Formula	Space group	Case	Functional	Remark	Initial-state chemical shift of the hafnium 4f binding energy for one atom 2.9 Å from the centre of the defect, referenced to the perfect lattice [eV]	Initial-state chemical shift of the hafnium 4f binding energy for one atom 3.1 Å from the centre of the defect, referenced to the perfect lattice [eV]	Initial-state chemical shift of the hafnium 4f binding energy for one atom 4.6 Å from the centre of the defect, referenced to the perfect lattice [eV]
monoclinic HfO2	P21/c	La on Hf's site next to Sn on Hf's site, charge -1	r2SCAN	such values missed their lab check, which had only other elements	-0.44	-0.24	-0.36